Simulation summary

PET-MAD, on structures that it relaxed and DFT didn't run on Heusler SnMnNi2(110) surface [Fm-3m, No. 225] (remark: on (110), with the saddle 1.41 eV below the gas) finished: dissociative adsorption barrier of gas-phase CO (MLIP, on MLIP-relaxed structures) = 0.00 eV